Calculated properties

Formula, Space group, System, Functional, Remark, Result
Sn₄S₃SeTe₄, P3m1, -, optB86b-vdW, -, density of electronic states g(E) within roughly 0.4 eV on either side of the Fermi level 0.339 states/eV per atom
CdZn₄Te₅, I4̄, "(100) facet, 19.4 Å thick film", WC, doubtful: it includes the strain energy of another functional's geometry, surface formation energy 0.7 J/m^2
TiV₂C₂, R3̄m, "(112̄0) facet, 5.9 Å thick film", DFT-PBEsol, -, surface formation energy 3.5 J/m^2
RuPt4Pd3, I4/mmm, -, DFT-PBEsol, -, bulk elastic modulus 262 GPa
CaCuAs, I41md, "(110) surface, 7.2 Å film", HSEsol+SOC, doubtful: this k-mesh is coarse for a metal, IP 4.4 eV
Ti2PdSi2, P4/mbm, "neutral Si vacancy, 30-atom cell", HISS, -, density of electronic states g(E) within roughly 0.4 eV on either side of the Fermi level 0.397 states/eV per atom
TiSiGe, Fdd2, "(010) facet, 8.6 Å thick film", DFT-PBEsol, -, workfunction 4.0 eV
Hf₂ZrS₄Se₂, -, free-standing 2D crystal, DFT-r2SCAN, -, electron affinity χ 5.1 eV
Cs2KRhF6, Fm-3m, "Ba substituting for K, 1 in 4", DFT-PBEsol, -, net magnetic moment of the simulation cell (spin only) 1 μB; maximum site-projected spin moment 0.238 μB
Hf₄PdCu, P4/mmm, "(110) facet, 4.5 Å thick film", PET-MAD-S 1.6 (machine-learned potential), -, surface formation energy 1.9 J/m^2
In₃GaAlAs₃Sb₂, Cm, -, DFT-r2SCAN, -, calculated energy band gap 0.0 eV
Au₃Ag₂Zn₂, C2/m, "(001) facet, 6.3 Å thick film", DFT-r2SCAN, -, surface formation energy 1.2 J/m^2
MgTaNi2, P4/mmm, "(110) surface, 4.3 Å film", PBEsol+DMFT, -, largest local d moment surviving at long times in the paramagnet 0.037 μB; largest instantaneous d-shell moment m_inst 1.007 μB; quasiparticle mass enhancement 1.102
Ti₂Rh₅Si, Pbam, -, MS-PBEl, -, density of electronic states g(E) within roughly 0.4 eV on either side of the Fermi level 0.379 states/eV per atom
CoAl3, P-3m1, "(10-10) surface, 14.6 Å film", DFT-PBEsol, -, surface formation energy 1.0 J/m^2
Pt2GeSi2, P21/m, -, DFT-r2SCAN, -, atomic volume 17 Å³/atom
Ba₂SrCaTe₄, P2/m, "As_Te (next to 3 Ba, 2 Ca and 1 Sr), with 4.17% arsenic", MN15, -, calculated energy separation between the highest filled and lowest empty states 2.708 eV; net magnetic moment of the simulation cell (spin only) 1 μB; maximum site-projected spin moment 0.352 μB
TlHBr2, I4/mcm, "(100) surface, 14.7 Å film", DFT-r2SCAN, -, IP 6.3 eV
TaMoAs₂, P3̄m1, "(101̄0) facet, 8.6 Å thick film", r2SCAN+SOC, -, surface formation energy 1.5 J/m^2
HgZnS2, -, "(100) film, about 10 Å thick (on the ordered crystal's own axes), with Te for the outermost S", DFT-HSE06, -, electron affinity χ 3.7 eV
CsLiSeO₄, F4̄3m, "(110) facet, 14.4 Å thick film", r2SCAN+rVV10, -, IP 6.9 eV
KAsF₆, C2/m, "(010) facet, 7.7 Å thick film", DFT-HSE06, -, calculated smallest direct gap 8.492 eV
LuH₂Br, R3̄m, -, r2SCAN+D4+SOC, -, directional harmonic mean hole mass ⟨1/mh*⟩⁻¹ 0.239 mₑ
SrFeO6I, P312, "(11-20) surface, 7.8 Å film", DFT-PBEsol, not the ground state; doubtful: the cell isn't fully relaxed, IP 5.7 eV